DFT results

splitting of adsorbed SiBr4 into adsorbed SiBr3 and one bromine adatom on the silicon-terminated (210) face of HfSi (axis lengths b < c < a) / optB88-vdW//rev-vdW-DF2 (remark: the same calculation in rev-vdW-DF2 missed its lab check) / activation barrier from the adsorbed reactant: 0.11 eV / energy of the transition state relative to the gas-phase reactant: -0.89 eV
fragmentation of surface-bound Mo(NH)Br4 into surface-bound MoBr4 and NH on the (001) face of beta-Mo2N terminated by molybdenum and nitrogen / r²SCAN+rVV10//rev-vdW-DF2 (remark: the same calculation in rev-vdW-DF2 missed its lab check; further bonds break past the saddle) / activation barrier from the adsorbed reactant: 1.02 eV
H scission step SiH3OC(CH3)(CHC(CH3)(O))* → SiH2OC(CH3)(CHC(CH3)(O))* + H* on the (321) facet of Mo / RPBE//rev-vdW-DF2 (remark: a lower, chelated state may have been missed; it probably has a faster way to split) / activation barrier from the adsorbed reactant: 0.73 eV
CCHCHC(a) → CHCHC(a) + C(a) on the rhodium (111) surface / rev-vdW-DF2 (remark: this method missed its lab check) / activation barrier from the adsorbed reactant: 1.53 eV
the reaction Al(EtCp)I* → Al(EtCp)* + I* on Al/Co-terminated CoAl(110) / optB88-vdW//rev-vdW-DF2 (remark: the same calculation in rev-vdW-DF2 missed its lab check; an earlier saddle may be higher) / activation barrier from the adsorbed reactant: 0.53 eV
H scission step SiH2OC(CH3)(CHC(CH3)(O))* → SiHOC(CH3)(CHC(CH3)(O))* + H* on the (211) facet of Ir / r²SCAN+rVV10//rev-vdW-DF2 (remark: the same calculation in rev-vdW-DF2 missed its lab check; a pose with a barely broken bond is lower; the saddle is mainly another motion than the bond's breaking) / activation barrier from the adsorbed reactant: 0.21 eV
reaction Al(iPr-amd)(C2H5)* → Al(C2H5)* + iPr-amd* on Al-terminated θ-CuAl2(001), iPr-amd: N,N'-diisopropylacetamidinate / rev-vdW-DF2 (remark: this method missed its lab check; DFT didn't follow the whole path) / activation barrier from the adsorbed reactant: 1.06 eV
reaction AlCpCl* → AlCl* + (Cp)* on Al/Ni-terminated NiAl(110) / rev-vdW-DF2 (remark: this method missed its lab check) / activation barrier from the adsorbed reactant: 0.40 eV
BH2F(a) → BH2(a) + F(a) on the Ru(0001) facet / rev-vdW-DF2 (remark: this method missed its lab check; a bond is so stretched that an adsorbate may be little more than its pieces) / activation barrier from the adsorbed reactant: 1.36 eV
surface reaction CH2C_ads → CHC_ads + H_ads on C54-type TiSi2(131) terminated by both Si and Ti atoms (axis convention a < b < c) / r²SCAN+rVV10//rev-vdW-DF2 (remark: the same calculation in rev-vdW-DF2 missed its lab check) / activation barrier from the adsorbed reactant: 1.12 eV
CHCHCHC* fragmentation step giving CHCHC* + CH* on an Al3Sc(111) slab with an Al/Sc mixed termination / r²SCAN+rVV10//rev-vdW-DF2 (remark: the same calculation in rev-vdW-DF2 missed its lab check; a much lower path may exist) / activation barrier from the adsorbed reactant: 1.50 eV
SiCl3N(CH3)2* → SiCl2N(CH3)2* + Cl* step on the Si-terminated RhSi(011) slab (MnP prototype, axes b < a < c) / RPBE//rev-vdW-DF2 (remark: the reactant is unbound in this method, so this means little) / activation barrier from the adsorbed reactant: 0.64 eV